Calculated properties

BaCaBiH (barium calcium bismuth hydride) (space group No. 187)
functional: HSE06
theoretical minimum direct band gap: 1.085 eV

Ga1 Na3 O8 P2 (space group No. 12)
functional: r2SCAN
theoretical minimum direct band gap: 5.260 eV

ordered Sn0.5Ge0.5O (space group No. 129)
functional: HSE06
theoretical bandgap: 1.25 eV

Al5 As2 Bi1 P2 (space group No. 160)
functional: optB88-vdW
incompressibility: 64 GPa